Simulation summary

crystal & space group & functional & average distance between Li and its 6 nearest neighbours [Å] \\
\hline
NaLi$_{2}$TlI$_{4}$ & Cmmm & r²SCAN & 3.251 \\
lithium orthotantalate & C2/m & r²SCAN & 2.152 \\